crystal	space group	case	method	remark	result
rhombohedral TiCu	R-3m, rhombohedral	-	LDA	-	mean density of states in a window of roughly ±0.2 eV centred on EF 1.110 states/eV per atom; average electron speed at the Fermi level 3.467 10⁵ m/s
SnPb2Ge3	I-4m2	+1.5% biaxial strain in the (001) plane	GGA-PBE	-	mean density of states in a window of roughly ±0.2 eV centred on EF 0.165 states/eV per atom; ΔE vs. the undeformed cell 2.226 meV per atom; mean in-plane normal stress in the tension-positive convention 0.786 GPa
IrAg3	Pmm2	on the lattice of CoAg3	r²SCAN	-	mean density of states in a window of roughly ±0.2 eV centred on EF 0.697 states/eV per atom
Si2CGe	Cm	-3.6% biaxial strain in the (010) plane, other dimensions held	GFN1-xTB (tight binding)	-	mean density of states in a window of roughly ±0.2 eV centred on EF 0.049 states/eV per atom; ΔE vs. the undeformed cell 43.95 meV per atom; mean in-plane normal stress in the tension-positive convention -12.95 GPa
monoclinic Ti4NbN5	C2/m, monoclinic	-1% [100] uniaxial strain	r²SCAN	-	mean density of states in a window of roughly ±0.2 eV centred on EF 0.419 states/eV per atom
trigonal NbSnS4	P-3m1, trigonal	-	r²SCAN+rVV10	-	mean density of states in a window of roughly ±0.2 eV centred on EF 0.374 states/eV per atom; G_VRH 27.02 GPa; E_Hill 66.50 GPa; C11 151.0 GPa; C12 39.00 GPa; C13 11.83 GPa
WMoSi4	Cmmm	-	LDA	-	mean density of states in a window of roughly ±0.2 eV centred on EF 0.082 states/eV per atom
tetragonal MoCoZn2	P4/mmm, tetragonal	-	WC	-	mean density of states in a window of roughly ±0.2 eV centred on EF 1.135 states/eV per atom; average electron speed at the Fermi level 2.522 10⁵ m/s; spin polarization around the Fermi energy -53.81 %; maximum site-projected spin moment 1.482 Bohr magnetons
orthorhombic NbW2Mo	Cmm2, orthorhombic	under biaxial strain of -1% in the (010) plane	GGA-PBE	-	mean density of states in a window of roughly ±0.2 eV centred on EF 0.406 states/eV per atom; average electron speed at the Fermi level 7.531 10⁵ m/s
monoclinic PdCu5	C2/m, monoclinic	under biaxial strain of -0.8% in the (010) plane	PBE+SOC	-	mean density of states in a window of roughly ±0.2 eV centred on EF 0.311 states/eV per atom
monoclinic Mn3FeSb4	P2/m, monoclinic	-	GGA-PBE	-	mean density of states in a window of roughly ±0.2 eV centred on EF 0.799 states/eV per atom; spin polarization around the Fermi energy -27.09 %; maximum site-projected spin moment 3.221 Bohr magnetons
tistarite (Ti2O3)	-	under biaxial strain of +1% in the (10-10) plane	GFN1-xTB (tight binding)	-	mean density of states in a window of roughly ±0.2 eV centred on EF 1.845 states/eV per atom; ΔE vs. the undeformed cell 1.633 meV per atom; mean in-plane normal stress in the tension-positive convention 2.092 GPa
Nb3Mo3Al2	R32	+2% biaxial strain in the (0001) plane	revPBE	-	mean density of states in a window of roughly ±0.2 eV centred on EF 0.966 states/eV per atom; ΔE vs. the undeformed cell 10.60 meV per atom; mean in-plane normal stress in the tension-positive convention 5.124 GPa
tetragonal GaGe	I-4m2, tetragonal	-	GGA-PBE	-	mean density of states in a window of roughly ±0.2 eV centred on EF 0.453 states/eV per atom; average electron speed at the Fermi level 11.37 10⁵ m/s
monoclinic Nb2W5	C2/m, monoclinic	-	PBE+rVV10L	-	mean density of states in a window of roughly ±0.2 eV centred on EF 0.418 states/eV per atom
MoTe2	-	sheet, +1% uniaxial strain in its plane, at right angles to a shortest lattice vector	GGA-PBE	doubtful	mean density of states in a window of roughly ±0.2 eV centred on EF 0.222 states/eV per atom